DFT results

MgIr4ZnGa2(001) surface (P4/mmm), top layer half a plane of MgGa, then 2 Ir by r2SCAN => surface energy γ 2.32 J m⁻²
Sc3AgZn2(100) surface (P4/mmm), top layer half a plane of AgZn2, then 3 Sc by r2SCAN => surface energy γ 1.58 J m⁻²
BaO(11-20) surface (P63/mmc), top layer BaO, then BaO by r2SCAN+rVV10 => surface energy γ 0.55 J m⁻²
BaCaSn3(110) surface (Cmce), top layer Sn, then Sn by r2SCAN => surface energy γ 0.66 J m⁻²
SrAuAl2(001) surface (Cmcm), top layer Al, then SrAu by r2SCAN => surface energy γ 1.07 J m⁻²
Ba2MgTeO6(110) surface (Fm-3m), top layer 2 O, then Ba2MgTeO2 by r2SCAN => surface energy γ 1.25 J m⁻²
Al2BiAs(110) surface (I-42d), top layer Al, then BiAs by r2SCAN+rVV10 => surface energy γ 0.73 J m⁻²
ferroelectric orthorhombic HfO2(110) surface, top layer 2 O, then O by r2SCAN => surface energy γ 1.80 J m⁻²
CrNbO4(110) surface (C2/m), top layer O, then O and Cr by r2SCAN+U => surface energy γ 1.03 J m⁻²
NiV2O6(100) surface (C2/c), top layer 2 O, then V and O by r2SCAN+U => surface energy γ 0.60 J m⁻²
In4GeS4(111) surface (Pa-3), top layer half a plane of S, then 3 S by r2SCAN => surface energy γ 0.55 J m⁻²
CaSb2(10-1) surface (P21/m), top layer Ca, then Sb by r2SCAN+rVV10 => surface energy γ 0.80 J m⁻²
cubic FeF3(100) surface (Pm-3m), top layer half a plane of F, then FeF2 by r2SCAN+U => surface energy γ 0.66 J m⁻²
Sr2GaWO6(10-2) surface (P21/c), top layer half a plane of Ga, then O by r2SCAN+U => surface energy γ 0.70 J m⁻²
CuNiF5(01-1) surface (P-1), top layer F, then F and CuNiF by r2SCAN => surface energy γ 0.61 J m⁻²
CrB-type YCo(110) surface (Cmcm), top layer Y, then Co by r2SCAN => surface energy γ 1.50 J m⁻²
AgBS2 (C2/c), (11-1) surface, ending in S over Ag by r2SCAN+rVV10 => surface energy γ 0.50 J m⁻²
ZrSe2S(100) surface (P21/m), top layer Se, then S by r2SCAN+rVV10 => surface energy γ 0.36 J m⁻²
Ba2ZnTeO6(10-11) surface (R-3m), top layer half a plane of Te, then ZnO2 by r2SCAN => surface energy γ 1.26 J m⁻²
SrNiGe(100) surface (Pnma), top layer Ge, then Sr by r2SCAN => surface energy γ 0.86 J m⁻²
EuCu2Sn2(001) surface (C2/m), top layer Sn, then Cu by r2SCAN => surface energy γ 1.20 J m⁻²
Ga2CrMoO6(110) surface (C2/c), top layer O, then Cr by r2SCAN+U => surface energy γ 1.57 J m⁻²
Cu2ZnGeSe2S2(100) surface (Fmm2), top layer half a plane of Cu2S2, then ZnGeSe2 by r2SCAN => surface energy γ 0.63 J m⁻²
Ti2OF5 (I4/mmm), (112) surface, ending in half a plane of Ti2F2 over OF3 by r2SCAN => surface energy γ 0.51 J m⁻²